DFT results

compound; space group; case; theory; density of states within about 0.2 eV of the Fermi level [states/eV per atom]
Pb2ZrTaO6; P4/mmm; under 12 GPa; r2SCAN meta-GGA; 0.418